Simulation summary

Ca2Ni3Zn (space group P63/mmc) by r2SCAN → nearest neighbours (Ni–Zn) 2.54 Å, nearest neighbours (Ca–Ni) 2.99 Å
NpBa3P2N6 (space group P-3m1, #164) by r2SCAN → nearest neighbours (P–N) 1.69 Å, nearest neighbours (Np–N) 2.22 Å, nearest neighbours (Ba–N) 2.89 Å
Ag2PtPd2 (space group R-3m, #166) by r2SCAN → nearest neighbours (Pd–Pt) 2.79 Å, nearest neighbours (Ag–Ag) 2.80 Å
Ga2Y4Te (space group I-42d, #122) by r2SCAN → nearest neighbours (Y–Ga) 2.89 Å, nearest neighbours (Y–Te) 3.06 Å
Pd3V2 (space group Cmcm, #63) by r2SCAN → nearest neighbours (V–Pd) 2.66 Å
HfZrTiNiPd3As4 (space group Pm) by r2SCAN → nearest neighbours (Ni–As) 2.39 Å, nearest neighbours (Pd–As) 2.46 Å, nearest neighbours (Ti–As) 2.53 Å, nearest neighbours (Zr–As) 2.72 Å, nearest neighbours (Hf–As) 2.74 Å
In5AgBa (space group P4/mmm, #123) by r2SCAN → nearest neighbours (Ag–In) 2.92 Å, nearest neighbours (In–In) 3.06 Å, nearest neighbours (Ba–In) 3.46 Å
Zr4Sc5 (space group I4/mmm, #139) by r2SCAN → nearest neighbours (Zr–Zr) 3.11 Å, nearest neighbours (Sc–Sc) 3.18 Å
Ti6Ge2As (space group P-62m, #189) by r2SCAN → nearest neighbours (Ti–As) 2.51 Å, nearest neighbours (Ti–Ge) 2.59 Å
ordered Cs0.25Na0.75PbBr3 (space group Im-3, #204) by r2SCAN+rVV10 → nearest neighbours (Na–Br) 2.89 Å, nearest neighbours (Pb–Br) 3.00 Å, nearest neighbours (Cs–Br) 3.99 Å
Sc2TmK3S6 (space group C2/m, #12) by r2SCAN → nearest neighbours (Sc–S) 2.63 Å, nearest neighbours (Tm–S) 2.70 Å, nearest neighbours (K–S) 3.11 Å
ScZnCsSe3 (space group Cmcm, #63) by r2SCAN+rVV10 → nearest neighbours (Zn–Se) 2.41 Å, nearest neighbours (Sc–Se) 2.74 Å, nearest neighbours (Cs–Se) 3.59 Å